Simulation summary

We ran PBEsol+D3(BJ) on a freestanding sheet of InGa<sub>3</sub>Se<sub>4</sub> (space group P2<sub>1</sub>/m) (2 layers) and found that its CBM depth below vacuum is 4.10 eV.